H₃PO₄-assisted hydrolysis of the Si–O bond in the SiO₂ cluster model Si(OSiH₃)(OH)F-OSiH₃ in aqueous solution, 3 additional explicit water molecules, 1 M etchant, associative mechanism
functional: LC-ωPBE-D3(BJ)/SMD//B3LYP-D4
remark: this method missed its lab check
Gibbs free energy of activation ΔG‡ at 25 °C for the greatest climb from the reactants or any previously reached minimum: 66.0 kJ/mol
log10 of the Eyring rate constant per bond (s⁻¹) at 25 °C and 1 M etchant: 1.2

gas-phase dissociation InHEt2⁺ → InHEt⁺ + C2H5
functional: ωB97M-V//ωB97X-D3(BJ)
remark: not checked against measurements
D(0 K): 0.81 eV

the reaction CHCHCHC* → CHCHC* + CH* on Si-terminated TiSi(210) (axes b < c < a)
functional: optB88-vdW//rev-vdW-DF2
remark: the same calculation in rev-vdW-DF2 missed its lab check
intrinsic activation energy of the surface step, from the adsorbed reactant: 1.62 eV

gaseous AlPhCl, name: chloro(phenyl)aluminium
functional: ωB97M-V//ωB97X-D3(BJ)
remark: not checked against measurements
vertical IP: 7.58 eV
adiabatic ionisation energy: 6.68 eV
electron affinity at the fixed neutral geometry: 1.38 eV
adiabatic electron affinity: 1.87 eV
vertical detachment energy (VDE) of the anion: 2.24 eV

Cu (space group Fm3̄m, no. 225), substitutional Mg-Cl pair (both on Cu sites), 108-atom host supercell
functional: r²SCAN
remark: this method missed its lab check on indium's pairs in Cu and Ag
maximum binding energy among the configurations examined (attraction positive): 0.232 eV

gas-phase oxidative addition WCp2 + H2O → WHCp2(OH)
functional: transition-state theory with Eckart tunneling on PW6B95-D3(BJ)//ωB97X-D3(BJ)
remark: the same calculation in ωB97M-V missed its lab check on rates; needs a change of spin, so may be far slower; may be far slower at low pressure; strong spin-orbit coupling is left out
singlet-channel log₁₀[k∞(100 °C)/(cm³ molecule⁻¹ s⁻¹)]: -16.5
singlet-channel log₁₀[k∞(200 °C)/(cm³ molecule⁻¹ s⁻¹)]: -16.0
singlet-channel log₁₀[k∞(300 °C)/(cm³ molecule⁻¹ s⁻¹)]: -15.7
singlet-channel log₁₀[k∞(400 °C)/(cm³ molecule⁻¹ s⁻¹)]: -15.3

clean NiSi(010) (Pnma setting, b the shortest axis), reacted ZnMe2 (split into CH3Zn (on Ni and Si) and CH3 (on Si)), areal coverage of 0.89 per square nanometer
functional: r2SCAN on r2SCAN+rVV10 geometries
remark: the thin slab distorts; the surface is metastable, as it has a lower form; other products may be lower
work function after adsorption: 4.49 eV

MoCl₅ adsorbate on a clean RuAl(110) substrate, non-dissociative adsorption, θ = 1.00 nm⁻²
functional: vdW-DF2
remark: at best metastable, as a reacted form is lower in r2SCAN+rVV10
length of the shortest adsorbate-to-surface Mo-Al bond: 2.70 Å

As dangling bond (backed by one As, one Ga and one In) with added H near the interface of Al2O3 on As-terminated In0.5Ga0.5As(001), interface 1 (Al₂O₃ on the upper As-terminated In₀.₅Ga₀.₅As(001) face), 0.9 Å into the In₀.₅Ga₀.₅As
functional: TASK
remark: one site in one model; shallow levels aren't counted; a lower structure may be missing; includes a wider rearrangement of the stack; the defect moves or rebonds away from this site
stable charge state at the VBM of In₀.₅Ga₀.₅As: 0.00 e
q (EF at In₀.₅Ga₀.₅As CBM): -2 e

phosphorus-doped oxide (PSG) with 1 P per 8 Si (Si₃₂P₄O₇₄ cell), reaction P-O + HF → P-F + H-O of one molecule with one P-O bond, one representative bond, r = 1.55 Å, attacked atom P (neighbors O ×4), leaving atom O (neighbors P ×1, Si ×1, bond angle 147°)
functional: PBE0-D3(BJ) on r2SCAN+rVV10 geometries
remark: the same calculation in r2SCAN+rVV10 missed its lab check on reaction energies; the glass is a bond-switching model
ΔE_rxn (vs. free molecule + empty glass, negative = favourable): 0.02 eV

CoSi₂(111) without adsorbates, its outer trilayer consisting of one Co plane between two Si planes, surface Si atom (bonded to H, 3 Co and 3 Si; 0.1 Å below the adsorbate-free surface's top heavy atom) beside reacted SiH2(NHtBu)2 (split into C8H21N2Si (on Co and Si) and H (on Co and Si)), areal coverage of 0.91 per square nanometer
functional: RPBE ΔSCF on r2SCAN+rVV10 geometries
remark: its lab check passed, but had no case like this; other products may be lower
Si 2p3/2 core-electron binding energy (CEBE) from EF on a scale anchored to one measured line: 99.21 eV
Si 2p3/2 core-level shift with respect to the substrate line: -0.29 eV

AlH2F adsorbed on Ir(111)
functional: detailed balance with unit sticking on optB88-vdW//rev-vdW-DF2
remark: the same calculation in rev-vdW-DF2 missed its lab check on binding energies; a bond is so stretched that an adsorbate may be little more than its pieces
lg(k_des/s⁻¹) at T = 200 °C: -23.5
lg(k_des/s⁻¹) at T = 300 °C: -16.5
lg(k_des/s⁻¹) at T = 400 °C: -11.6

amorphous SiO2 with 4.1 OH per nm², tetraisopropoxohafnium adsorbed on a full inhibitor layer of acetic acid (bound by AcOH + OH* → C2H3O2* + H2O; 3.4 per nm²), 1.45 nm² cell
functional: ωB97M-V//r2SCAN+rVV10
remark: not checked against measurements; one patch of a glass that a learned potential made; the slab has a lower form
adsorption energy of the intact molecule, negative when bound: -1.86 eV

gas-phase reaction Hf(CH3O)(MeCp)2(CH3) + Si(OH)(NH2)3 → Hf(OSi(NH2)3)(MeCp)2(CH3) + CH3OH, second reactant: a molecular model of a silanol on nitride; surface modeled: silicon nitride
functional: ωB97X-D3(BJ)
entropy of reaction at 298 K and 1 bar: -29.6 J/(mol K)
vibrational zero-point term in ΔrH: 1.2 kJ/mol

clean W(110) surface, dicarbonyl(methylcyclopentadienyl)(nitrosyl)molybdenum adsorbed on a full inhibitor layer of acetic acid (bound by AcOH → C2H3O2* + ½ H2; 7.4 per nm²), slab cell with a surface area of 1.48 nm²
functional: r2SCAN+rVV10
shortest intermolecular H···H contact (molecule to inhibitor): 2.23 Å
height of the precursor Mo atom above the topmost heavy atom of the undisturbed layer: 3.8 Å
Bader charge of the adsorbate: -0.05 e

acac_ad + HCOOH_ad → Hacac_ad + HCOO_ad on the (321) surface of Mo, Hacac: acetylacetone (enol), acac: acetylacetonate
functional: harmonic transition-state theory on optB88-vdW//rev-vdW-DF2
remark: the same calculation in rev-vdW-DF2 missed its lab check on barriers; the barrier may be too low, as DFT didn't follow the whole path
log10 of the forward rate constant in site⁻¹ s⁻¹ at 200 °C and unit coverages: 2.6
log10 of the forward rate constant in site⁻¹ s⁻¹ at 300 °C and unit coverages: 4.1
log10 of the forward rate constant in site⁻¹ s⁻¹ at 400 °C and unit coverages: 5.2
log₁₀(k_−1/s⁻¹), reverse step, per site with θ = 1 for each reacting adsorbate, T = 300 °C: 1.5

(110)-oriented MgF₂ surface, reaction Mg(DME)* + 2 F* → Mg vacancy + MgF2(DME)(g) (DME = 1,2-dimethoxyethane) at a top Mg atom (originally bonded to 5 F), A = 1.58 nm² per surface cell
functional: ωB97M-V//r2SCAN+rVV10
remark: not checked against measurements
energy change on desorption of the etch product: 6.34 eV

Σ7 (21-30)[0001] symmetric tilt grain boundary in hcp Os
functional: PBEsol + spin-orbit coupling + Landauer transport
remark: the same calculation in r2SCAN missed its lab check
ASR (area-specific resistance): 1.55 fΩ m²
⟨R⟩, average electron reflection probability: 63.2 %
Landauer conductance divided by cross-sectional area: 0.4068 ×10¹⁵ S/m²

amorphous SiO₂ with one OH group per six Si atoms (Si₃₆O₇₅H₆ model), one CO2 molecule, transition state with closest guest–host pair C···O at 2.59 Å, in one cell's bottleneck, bounded by a ring of 10 Si plus 10 O and centred 2.44 Å from the nearest atom of the glass without the guest
functional: r2SCAN+rVV10
remark: the glass is a bond-switching model
net AIM charge on the molecule: -0.04 e
largest bond distance within the molecule: 1.168 Å
largest shift in position of a host atom: 0.24 Å
strain energy stored in the glass: 0.17 eV

amorphous In-Ga-Zn-O (In:Ga:Zn = 3:1:2), O atom (bonded to 2 In and 1 Ga; to 3 In without the defect; 2.73 Å from the defect) at an O vacancy holding one H (charge -1; as H on metal; the missing O was bonded to 3 In; nearest metals In at 1.5 Å, In at 2.2 Å, Ga at 2.5 Å, In at 2.7 Å and In at 3.5 Å)
functional: r²SCAN
remark: not checked against measurements; a learned potential made the glass; it may ionize in a larger cell; metals trap two of the electrons, and in HSE06 such forms are almost never as stable as charge +1; includes a lasting rearrangement of the glass; without the cell's charged background, about 0.2 eV higher per unit of positive charge; with the core hole its sign may differ
O 1s binding energy shift in the initial-state approximation, relative to the O mean in the pristine film: -0.58 eV
change in the atom's initial-state O 1s binding energy on introducing the defect: 0.13 eV

the gas-phase dissociative ionization e⁻ + GaMe2(OAc) → GaMe2 + OAc⁺ (rearranged) + 2 e⁻
functional: B2GP-PLYP-D3(BJ)//ωB97X-D3(BJ)
remark: not checked against measurements
thermochemical reaction threshold ΔE(0 K): 12.66 eV

amorphous oxide of In and Zn in the atomic ratio 5:1, In atom (with a share of the trapped electrons; neighbours O at 2.19, 2.20, 2.27, 2.40 and 2.57 Å; nearest metal In at 2.99 Å; 1.76 Å from the defect) at an O vacancy (charge 0; the missing O was bonded to 4 In; nearest metals In at 1.8 Å, In at 2.0 Å, In at 2.8 Å, In at 2.8 Å and In at 3.7 Å)
functional: LAK on r2SCAN geometries
remark: such values missed their lab check, which had only other elements; a learned potential made the glass; the structure isn't a minimum in HSE06; it may ionize in a larger cell; includes a lasting rearrangement of the glass
¹¹⁵In nuclear quadrupole coupling constant (C_Q): 198 MHz
EFG asymmetry parameter η: 0.51

polar o-HfO₂ with 6.25% of the cations replaced by Ce, (001) film, -3% biaxial strain, Hf₃₀Ce₂O₆₄ SQS cell, homogeneous polarization switching with polar and spacer layers interchanged
functional: HSE06 on r2SCAN+rVV10 geometries
theoretical VBM–CBM gap (at the transition state): 4.29 eV

1:1 complex formation in water (Si(C₃H₃O₄)(OH)₃ + C₃H₄O₄ ⇄ Si(C₃H₂O₄)(C₃H₃O₄)(OH)(H₂O)₂), ligand, in any protonation state: malonate
functional: LC-ωPBE-D3(BJ)/SMD//B3LYP-D4 with no outer waters
remark: not checked against measurements, and ωB97M-V/SMD's mean absolute error on binding constants is 8.1 log units
log_10 K (25 °C): -9.5

an N vacancy with added F near the interface of Al2O3 on GaN(0001), 1.5 Å into the GaN from interface 1, the Ga face, (0001), of GaN against Al2O3
functional: HSE06
remark: one site in one model
net spin moment of the cell at charge +2: 0.00 Bohr magnetons
d(F–Ga), shortest bond of the F atom, q = +2: 2.061 Å
Q(F) from IAO analysis, charge state +2: -0.45 e

H interstitial in amorphous In-Ga-O (In:Ga = 1:1), averaged over samples, EF at the CBM, relative to ½H₂
functional: DD-PBE0
remark: a learned potential made the glass; not checked against measurements
formation energy at the most stable site in charge state +1: -0.78 eV
defect formation energy at the lowest-energy site (q = -1, only the hydride counted for q = -1): 0.49 eV

SiH₂N(CH₃)₂(a) → N(CH₃)₂(a) + SiH₂(a) at the Si-terminated WSi₂(112) surface, tetragonal polymorph
functional: rev-vdW-DF2
remark: not checked against measurements
ΔrE for separately adsorbed species: 0.10 eV

(0001) face of beta-Si₃N₄ carrying 6.0 NH₂ sites and 6.0 NH sites per nm², band of the skeletal bend at C bonded to three C and Hf (mixed with the skeletal bend at CH bonded to two C and Hf; the lower in wavenumber of 2 such; 4 modes per cell) at the reacting site after the step N-H* + Hf(MeCp)2Me(OMe) → N-Hf(MeCp)2(OMe)* + CH4, A_cell = 1.5 nm²
functional: PBEsol
remark: such values missed their lab check in r2SCAN+rVV10; the product may have lower forms; less sure, as it couples to atoms that were held
ω_harm (intensity-weighted mean): 332 cm^-1

an isolated pair of neutral Xe atoms, lowest electronic state found, relative to the separate atoms
functional: scalar-relativistic ωB97M-V
remark: the same calculation in r2SCAN missed its lab check on noble gases' repulsion below 80 eV
interaction energy at a separation of 0.35 Å: 10360.7 eV
interaction energy at a separation of 0.4 Å: 7234.7 eV
interaction energy at a separation of 0.45 Å: 5191.9 eV
interaction energy at a separation of 0.5 Å: 3819.0 eV
interaction energy at a separation of 0.6 Å: 2119.5 eV
interaction energy at a separation of 0.7 Å: 1286.9 eV

amorphous In-Ga-Zn-O (In:Ga:Zn = 10:1:1), O atom (bonded to 4 In; 3.59 Å from the defect) at an O vacancy (charge +2; the missing O was bonded to 3 In; nearest metals In at 2.3 Å, In at 2.3 Å, In at 2.5 Å, In at 3.1 Å and In at 3.2 Å)
functional: HSE06 on r2SCAN geometries
remark: such values missed their lab check; a learned potential made the glass; the sign means little, as η is near 1
¹⁷O quadrupolar coupling constant C_Q: 1.31 MHz

gas-phase fragmentation pathway [AgS]⁻ → [S]⁻ + Ag
functional: ωB97M-V//ωB97X-D3(BJ)
remark: not checked against measurements
D(0 K): 2.08 eV

hydroxylated wurtzite ZnO(0001) (5.6 bridging OH nm⁻²), reaction O-H* + SiMe3(NMe2) → O-SiMe3* + HNMe2 (first ligand exchange), lateral cell area of 1.08 nm²
functional: RPBE//r2SCAN+rVV10
remark: r2SCAN+rVV10 missed its lab check on barriers; a higher saddle may lie on the way; the polar slab has an unscreened field
transition-state energy relative to the separated reactants: 1.43 eV
Ea,rev (from adsorbed products): 1.75 eV